DFT results

| crystal | space group | method | Ti-site bond length averaged over the 11 nearest neighbours [Å] |
|---|---|---|---|
| TaTiSi4 | Cm, no. 8 | r²SCAN | 2.721 |